Computed values

With PET-MAD-S 1.6 (machine-learned potential), we obtain for a neutral gold vacancy in AuSn2 [Fm-3m] (24-atom cell, Sn-rich) an energy of formation of 0.70 eV.